Simulation summary

PBEsol gives a neutral chromium-site vacancy (next to 3 Cr, 5 Mo and 6 W) in WMoCr (P3m1) (36-atom supercell, referenced to the pure elements) a formation enthalpy of 2.91 eV. HSE06 predicts that a neutral scandium-site vacancy (14-fold site) in Sc₉Ga₃O₂ (P3̄m1) (28-atom supercell, referenced to the pure elements) (remark: doubtful: it includes the strain energy of another functional's geometry) has a formation enthalpy of 0.71 eV. r²SCAN predicts that a neutral gold-site vacancy (4-fold site) in CaAu₂GaAl (P4/nmm) (30-atom supercell, referenced to the pure elements) has a formation enthalpy of 1.15 eV. LAK gives a neutral carbon-site vacancy (site 3 of 5) in SnSi₄C₅ (Cm) (30-atom supercell, referenced to the pure elements) (remark: doubtful: it includes the strain energy of another functional's geometry) a formation enthalpy of 2.20 eV. PBEsol predicts that a neutral iron-on-manganese antisite (next to 12 Mn) in Mn₇Fe (Fm3̄m) (supercell size: 32 atoms, chemical potential limit: Fe-rich) has a formation enthalpy of -0.04 eV. PBEsol predicts that a neutral O interstitial in CaZn4Ge3 (P4/mmm) (32-atom cell, from the pure elements) has a formation enthalpy of -0.61 eV. r²SCAN predicts that neutral nitrogen at an interstitial site in TiNbMo₂Al₁₂ (I4/mmm) (32-atom supercell, referenced to the pure elements) has a formation enthalpy of 0.09 eV. r²SCAN gives a neutral Sr vacancy in Sr2NiTeO6 (I4/m) (30-atom cell, from the pure elements) (remark: not the ground state; doubtful: two programs disagree under PBEsol) a formation enthalpy of 9.69 eV. PBEsol gives a neutral niobium-site vacancy (next to 1 Al, 12 Co and 3 Nb) in Nb₃Co₈Al (P3m1) (36-atom supercell, referenced to the pure elements) a formation enthalpy of 3.06 eV. r²SCAN predicts that a neutral oxygen-site vacancy (site 2 of 2) in PtNiPb₂O₆ (R3) (40-atom supercell, referenced to the pure elements) (remark: not the ground state) has a formation enthalpy of 1.75 eV. PET-OMat-S (machine-learned potential) predicts that a neutral calcium-on-barium antisite (site 1 of 5) in Ba₅Ca (Amm2) (supercell size: 36 atoms, chemical potential limit: Ca-rich) has a formation enthalpy of 0.16 eV. MS0 predicts that a neutral O vacancy (5-fold site) in Cd6SnO8 (Fm-3m) (30-atom cell, from the pure elements) (remark: doubtful: it includes the strain energy of another functional's geometry) has a formation enthalpy of 3.49 eV. LDA predicts that a neutral tin-site vacancy (next to 3 Si and 1 Sn) in Sn₂Si₅ (C2/m) (supercell size: 42 atoms, chemical potential limit: Sn-rich) (remark: doubtful) has a formation enthalpy of 2.89 eV. HSE06 gives a neutral sodium-on-iridium antisite in NaIrS₂ (R3̄m) (28-atom supercell, referenced to the pure elements) (remark: doubtful: it includes the strain energy of another functional's geometry) a formation enthalpy of 1.43 eV. SevenNet-0 (machine-learned potential) predicts that a neutral P vacancy in InGa3PAs3 (Pmm2) (32-atom cell, from the pure elements) has a formation enthalpy of 1.92 eV. r²SCAN predicts that a neutral Si vacancy in MoGeSi (P4/nmm) (24-atom cell, from the pure elements) has a formation enthalpy of 2.65 eV. r²SCAN+rVV10 predicts that a neutral Pb vacancy (site 2 of 8) in Pb8S5Se3 (Pmm2) (32-atom cell, from the pure elements) has a formation enthalpy of 2.59 eV. PET-OMat-S (machine-learned potential) gives a neutral silver-site vacancy in La₂NiAg (P2₁/m) (32-atom supercell, referenced to the pure elements) a formation enthalpy of 0.82 eV. PBEsol gives a neutral Ru vacancy in V2Ru (I4/mmm) (27-atom cell, Ru-rich) a formation enthalpy of 3.25 eV. PBEsol predicts that a neutral P vacancy (site 4 of 7) in Al6BP7 (R3m) (56-atom cell, from the pure elements) (remark: doubtful) has a formation enthalpy of 3.75 eV. rMS-RPBEl gives a neutral indium-site vacancy (next to 2 In and 4 Sb) in In₆AsSb₅ (P4mm) (24-atom supercell, referenced to the pure elements) (remark: doubtful: it includes the strain energy of another functional's geometry) a formation enthalpy of 0.19 eV. r²SCAN+rVV10 predicts that a neutral W vacancy in WMoRh2Co4 (Amm2) (32-atom cell, from the pure elements) (remark: doubtful: it includes the strain energy of another functional's geometry) has a formation enthalpy of 3.36 eV. r²SCAN gives a neutral indium-on-nickel antisite (site 1 of 2) in Ni₆InSb (P6̄m2) (24-atom supercell, referenced to the pure elements) a formation enthalpy of 1.15 eV. mBEEF predicts that a neutral Be vacancy in Cs4BeP2 (R-3m) (28-atom cell, from the pure elements) has a formation enthalpy of 1.94 eV.